DFT results

[r2SCAN+D3(BJ)-ATM] YAgS2 [P3m1, No. 156], neutral sulfur-on-silver antisite, periodic cell with 36 atoms (remark: doubtful: a label or description may not fit the structure that was computed): net magnetic moment of the simulation cell (spin only) = 0.999 Bohr magnetons, largest single-site spin moment (m_max) = 0.153 Bohr magnetons
[HSE12s] V5S8 [C2/m, No. 12], manganese incorporated on the vanadium sublattice (site 3 of 3), 1-in-10 replacement: net magnetic moment of the simulation cell (spin only) = 20 Bohr magnetons, largest single-site spin moment (m_max) = 3.828 Bohr magnetons
[r2SCAN+D3(BJ)-ATM] Li5AlS4 [P21/m], Ge substituting for Al, 1 in 4: net magnetic moment of the simulation cell (spin only) = 1 Bohr magnetons, largest single-site spin moment (m_max) = 0.201 Bohr magnetons
[GAM] Sr2AlNbO6 [Fm-3m, No. 225], phosphorus incorporated on the oxygen sublattice, 1-in-24 replacement: net magnetic moment of the simulation cell (spin only) = 1.001 Bohr magnetons, largest single-site spin moment (m_max) = 0.325 Bohr magnetons
[r²SCAN] In8PAs3Sb4 [Pmm2, No. 25], magnesium incorporated on the indium sublattice (site 8 of 8), 1-in-16 replacement (remark: doubtful): net magnetic moment of the simulation cell (spin only) = 0.111 Bohr magnetons, largest single-site spin moment (m_max) = 0.025 Bohr magnetons
[r²SCAN] V2AgO6 [P-1], neutral O vacancy (site 3 of 3), 36-atom cell: net magnetic moment of the simulation cell (spin only) = 2.002 Bohr magnetons, largest single-site spin moment (m_max) = 0.377 Bohr magnetons
[HSE12] LaFe3Ge2 [P6_3/mmc, No. 194], neutral oxygen at an interstitial site, periodic cell with 36 atoms (remark: doubtful): net magnetic moment of the simulation cell (spin only) = 49.28 Bohr magnetons
[PBEsol] Ca2Al2O5 [Ima2, No. 46], palladium incorporated on the aluminum sublattice (4-fold site), 1-in-8 replacement: net magnetic moment of the simulation cell (spin only) = 1 Bohr magnetons, largest single-site spin moment (m_max) = 0.421 Bohr magnetons
[PBEsol] VN [I41md], Pb substituting for V, 1 in 18 (remark: doubtful: the moment doesn't fit the electron count, so bands are partly filled on this k-mesh): net magnetic moment of the simulation cell (spin only) = 0.625 Bohr magnetons, largest single-site spin moment (m_max) = 0.163 Bohr magnetons
[r2SCAN+rVV10] K2H6PbO6 [R-3, No. 148], phosphorus incorporated on the oxygen sublattice, 1-in-24 replacement: net magnetic moment of the simulation cell (spin only) = 1 Bohr magnetons
[PBEsol] CuC4N2H4Cl2, mercury incorporated on the copper sublattice in a sheet, 1-in-4 replacement (remark: doubtful: two programs disagree under PBEsol): net magnetic moment of the simulation cell (spin only) = 1 Bohr magnetons, largest single-site spin moment (m_max) = 0.537 Bohr magnetons
[PBEsol] Ta2VO6 [P4_2/mnm, No. 136], chlorine incorporated on the oxygen sublattice (site 2 of 2), 1-in-24 replacement (remark: not the ground state): net magnetic moment of the simulation cell (spin only) = 11 Bohr magnetons, largest single-site spin moment (m_max) = 1.965 Bohr magnetons
[HSE06] LiIrF6 [R-3, No. 148], magnesium incorporated on the lithium sublattice, 1-in-4 replacement: net magnetic moment of the simulation cell (spin only) = 7 Bohr magnetons, largest single-site spin moment (m_max) = 1.393 Bohr magnetons
[r²SCAN] K3V5O14 [P31m, No. 157], tin incorporated on the vanadium sublattice (4-fold site), 1-in-10 replacement: net magnetic moment of the simulation cell (spin only) = 1 Bohr magnetons, largest single-site spin moment (m_max) = 0.190 Bohr magnetons
[SCAN+rVV10] Pb3Hf2SnO9 [P3m1, No. 156], neutral hafnium vacancy defect (site 2 of 2), periodic cell with 30 atoms (remark: doubtful: the moment doesn't fit the electron count, so bands are partly filled on this k-mesh): net magnetic moment of the simulation cell (spin only) = 2.869 Bohr magnetons, largest single-site spin moment (m_max) = 0.729 Bohr magnetons
[r²SCAN] UTi2O6 [C2/m, No. 12], scandium incorporated on the titanium sublattice, 1-in-8 replacement: net magnetic moment of the simulation cell (spin only) = 7 Bohr magnetons, largest single-site spin moment (m_max) = 1.756 Bohr magnetons
[r2SCAN+rVV10] cubic SrTiO3 [Pm-3m, No. 221], arsenic incorporated on the oxygen sublattice, 1-in-24 replacement: net magnetic moment of the simulation cell (spin only) = 1 Bohr magnetons, largest single-site spin moment (m_max) = 0.337 Bohr magnetons
[PBEsol] Zn3Mo2O9 [P2_1/m, No. 11], bismuth incorporated on the zinc sublattice (site 2 of 3), 1-in-6 replacement: net magnetic moment of the simulation cell (spin only) = 1 Bohr magnetons
[PBEsol] L12 Ni3Fe [Pm-3m, No. 221], lead incorporated on the nickel sublattice, 1-in-24 replacement (remark: doubtful): net magnetic moment of the simulation cell (spin only) = 36.94 Bohr magnetons
[B1WC] MgCd5STe5 [P3m1, No. 156], neutral cadmium-on-tellurium antisite (site 1 of 5), periodic cell with 36 atoms (remark: doubtful): net magnetic moment of the simulation cell (spin only) = 2 Bohr magnetons
[rVV10] WMo3S3Se5 [Pm], Sb substituting for Se (site 4 of 5), 1 in 10 (remark: doubtful): net magnetic moment of the simulation cell (spin only) = 0.295 Bohr magnetons, largest single-site spin moment (m_max) = 0.066 Bohr magnetons
[PBEsol] CrI3, manganese incorporated on the chromium sublattice in a sheet, 1-in-8 replacement: net magnetic moment of the simulation cell (spin only) = 25 Bohr magnetons, largest single-site spin moment (m_max) = 3.871 Bohr magnetons
[GAM] KNp2Se6 [Immm, No. 71], barium incorporated on the potassium sublattice, 1-in-4 replacement (remark: doubtful): net magnetic moment of the simulation cell (spin only) = 26.98 Bohr magnetons
[PBEsol] MgAl2O4 spinel [Fd-3m, No. 227], cobalt incorporated on the magnesium sublattice, 1-in-8 replacement: net magnetic moment of the simulation cell (spin only) = 3 Bohr magnetons, largest single-site spin moment (m_max) = 2.399 Bohr magnetons
[r2SCAN+rVV10] AgBiF4 [I4_1md, No. 109], tin incorporated on the bismuth sublattice, 1-in-4 replacement: net magnetic moment of the simulation cell (spin only) = 1 Bohr magnetons, largest single-site spin moment (m_max) = 0.202 Bohr magnetons
[r²SCAN] Cs2VF4 [I4/mmm, No. 139], oxygen incorporated on the fluorine sublattice (next to 1 V), 1-in-20 replacement (remark: not the ground state): net magnetic moment of the simulation cell (spin only) = 14 Bohr magnetons
[r²SCAN] Cs2Ag2HfSe4 [C222, No. 21], neutral hafnium vacancy defect, periodic cell with 36 atoms: net magnetic moment of the simulation cell (spin only) = 2 Bohr magnetons, largest single-site spin moment (m_max) = 0.261 Bohr magnetons
[r2SCAN+D3(BJ)] Mg2CdZnO4 [Pm, No. 6], neutral magnesium vacancy defect (site 1 of 4), periodic cell with 32 atoms: net magnetic moment of the simulation cell (spin only) = 2 Bohr magnetons, largest single-site spin moment (m_max) = 0.546 Bohr magnetons
[r²SCAN] ScZn2SbO6 [R3, No. 146], neutral zinc vacancy defect (site 2 of 2), periodic cell with 40 atoms: net magnetic moment of the simulation cell (spin only) = 2 Bohr magnetons, largest single-site spin moment (m_max) = 0.198 Bohr magnetons
[PBEsol] Ti3SiO8 [P2/m, No. 10], neutral oxygen vacancy defect (site 2 of 4), periodic cell with 48 atoms (remark: doubtful: the moment doesn't fit the electron count, so bands are partly filled on this k-mesh): net magnetic moment of the simulation cell (spin only) = 0.846 Bohr magnetons, largest single-site spin moment (m_max) = 0.158 Bohr magnetons
[HSE06] InGaAl4P6 [P3m1, No. 156], zinc incorporated on the indium sublattice, 1-in-4 replacement (remark: doubtful): net magnetic moment of the simulation cell (spin only) = 0.000 Bohr magnetons, largest single-site spin moment (m_max) = 0.000 Bohr magnetons
[PBEsol] Pb2SeTe [I4_1/amd, No. 141], neutral selenium-on-lead antisite, periodic cell with 32 atoms (remark: doubtful: the moment doesn't fit the electron count, so bands are partly filled on this k-mesh): net magnetic moment of the simulation cell (spin only) = 0.936 Bohr magnetons, largest single-site spin moment (m_max) = 0.299 Bohr magnetons